a-InGaZnO4 (low density, 5.53 g/cc), O atom (bonded to 2 In, 1 Ga and 1 Zn at 1.85 to 2.39 Å), defect-free, quenched sample 4
functional: DFT (r2SCAN)
remark: such values missed their lab check; a learned potential made the glass
oxygen-17 quadrupolar coupling C_Q: -3.33 MHz
electric field gradient asymmetry parameter: 0.66

amorphous SiO2 with 4.1×10¹⁴ OH/cm², reaction O-H* + HfCp(NMe2)3 → O-Hf(C5H5)(NMe2)2* + HNMe2 (HfCp(NMe2)3 = (cyclopentadienyl)tris(dimethylamido)hafnium) at a full inhibitor layer of 1,3-dimethylimidazol-2-ylidene (bound by IMe + H* → C5H9N2*; 0.7 per nm²), 1.45 nm² cell
functional: rev-vdW-DF2//r²SCAN+rVV10
remark: not checked against measurements; one patch of a glass that a learned potential made; the separated products may be too high; the slab has a lower form
ΔE_r for non-interacting reactants going to non-interacting products: -1.57 eV

thermal atomic layer deposition of Ru on Ru(0001) using Ru3(CO)12, HI and H2, pulsed in that order, doses: 10 Pa for 2 s then 100 Pa for 10 s then 100 Pa for 10 s, with 5 s purges
functional: a mean-field microkinetic model on optB88-vdW//rev-vdW-DF2 (worse than guessing on published processes)
remark: this model missed its lab check; the model has no sink for the precursor's carbon, so any that stays limits growth; unlimited, CVD-like growth from an endless supply of gas, with solid C favoured
net Ru GPC at 200 °C: 3200 atoms/nm²
net Ru GPC at 300 °C: 250000 atoms/nm²
net Ru GPC at 400 °C: 140000 atoms/nm²